[r2SCAN] Zr3TiC2Ga2 in P3m1: mean density of states in a window of roughly ±0.2 eV centred on E_F = 0.325 states/eV per atom, Voigt–Reuss–Hill shear modulus = 97.41 GPa, E_VRH = 236.1 GPa, elastic stiffness coefficient c11 = 284.3 GPa, elastic stiffness coefficient c12 = 70.68 GPa, elastic stiffness coefficient c13 = 71.23 GPa